the reaction SiH4* → SiH3* + H* on Si-terminated CoSi2(111) precovered with 9.9 Cl per nm², 1.12 nm² cell; harmonic transition-state theory on RPBE//rev-vdW-DF2 (remark: the layer has a lower arrangement that the search missed; the surface itself rearranges; the layer rearranges into a higher form than its reference, and a lower one may exist; may include a further rebuilding of the surface); log10 of the probability of reaction per impinging gas molecule at 300 °C, provided the layer does not block it -21.6
Ru(dmbd)(CO)3* → Ru(CO)3* + dmbd* on Ru(0001) with 7.5 NH nm⁻² preadsorbed, 1.59 nm² cell, dmbd: 2,3-dimethylbutadiene; harmonic transition-state theory on rev-vdW-DF2 (remark: this method missed its lab check on clean surfaces' barriers; the layer has a lower arrangement that the search missed; a lower path may have been missed; only an estimate, as no saddle converged; may be too fast, as any rise to the separated fragments isn't counted); log10 of the probability of reaction per impinging gas molecule at 300 °C, provided the layer does not block it 0.0